Calculated properties

[HSEsol] HfGeO₄ [Pc, No. 7]: calculated bandgap energy = 5.1 eV
[PBE+D3(BJ)] ordered Hf₀.₇₅Zr₀.₂₅Se₂ [P2/m, No. 10], 2D form, number of layers: 2: calculated bandgap energy = 0.3 eV
[WC] Co2GeSi [P21], (001) surface, 9.0 Å film: calculated bandgap energy = 0.0 eV
[DFT-PBEsol] ordered Ge₀.₅Si₀.₅O₂ [P2₁, No. 4], (001)-oriented surface, 21.1 Å thin film: calculated bandgap energy = 2.8 eV
[DFT-PBEsol] TaNbN (tantalum niobium nitride) [P1, No. 1]: calculated bandgap energy = 0.0 eV
[DFT (LDA)] Tl₃NS₃ [R3m, No. 160]: calculated bandgap energy = 0.0 eV
[BLYP] ZnO (zinc oxide) [F-43m, No. 216]: calculated bandgap energy = 0.9 eV; vs expt.: band gap 3.27 eV (zinc blende)
[r2SCAN+SOC] GeSb₂Se₂Te₂ [R3m, No. 160] (remark: doubtful: the gap is so narrow that the bands may be crossed or inverted): calculated bandgap energy = 0.0 eV
[PBE+D3(BJ)] ordered W₀.₅Mo₀.₅S₁.₅Se₀.₅ [Cm, No. 8]: calculated bandgap energy = 0.8 eV
[DFT-PBEsol] ordered ZnSn₀.₅Si₀.₅O₃ [R3, No. 146]: calculated bandgap energy = 2.3 eV
[DFT (LDA)] FeAs₂ (iron arsenide), slab model of the (100) surface, thickness t ≈ 10 Å: calculated bandgap energy = 0.0 eV
[DFT-PBEsol] In₃As₂Sb [P3m1, No. 156], (11-20)-oriented surface, 8.8 Å thin film: calculated bandgap energy = 0.8 eV
[DFT-PBE] LiNiP (lithium nickel phosphide), slab model of the (100) surface, thickness t ≈ 8 Å (ordered-cell indices): calculated bandgap energy = 0.0 eV
[HSE06+D3(BJ)] ordered GaTe₀.₅Se₀.₂₅S₀.₂₅, 2D form: calculated bandgap energy = 2.3 eV
[DFT-r2SCAN] Nb₂CN [P3m1, No. 156]: calculated bandgap energy = 0.0 eV
[DFT (LDA)] Mg2SnSiN4 [I-4], (100) surface, 4.7 Å film: calculated bandgap energy = 0.9 eV